{"compound": "theta-aluminum(III) oxide", "space_group": "C2/m", "system": "Hf–Mg complex (Hf_{Al}–Mg_{Al}), S = 1/2 center of charge -1 and roughly C1 symmetry, on one Al site coordinated by 6 O at 1.93 Å on average and another by 6 O at 1.93 Å on average", "method": "PBEsol on HSE06 geometries", "total net spin on aluminum atoms [electrons]": 0.26, "total net spin on hafnium atoms [electrons]": 0.35, "total net spin on magnesium atoms [electrons]": 0.00, "total net spin on oxygen atoms [electrons]": 0.39}
{"compound": "aluminium nitride (AlN)", "system": "Mg–S complex (Mg_{Al}–S_{N}), Q = +1, S = 1/2, point group ~Cs", "method": "r²SCAN on HSE06 geometries", "total net spin on aluminum atoms [electrons]": 0.00, "total net spin on magnesium atoms [electrons]": 0.03, "total net spin on nitrogen atoms [electrons]": 0.92, "total net spin on sulfur atoms [electrons]": 0.05}